DFT results

Q: What does r2SCAN give for a Ge dangling bond (backed by two O and one Ge) with B in place of the Ge near the interface of GeO2 on Ge(001) (model 2) (1.2 Å into the a-GeO2 from interface 1) (remark: one site in one model; shallow levels aren't counted)?
A: The stable charge across the gap of Ge is 0.00 e.